Computed values

[optB86b-vdW] HfBiH [P-6m2, No. 187]: E_f = -0.31 eV atom⁻¹
[r2SCAN+rVV10] Sr-åkermanite (distrontium magnesium disilicate) [P-421m, No. 113]: E_f = -3.29 eV atom⁻¹; vs measured: formation enthalpy = -921.74 kcal/mol, or -3.3309 eV/atom (298 K)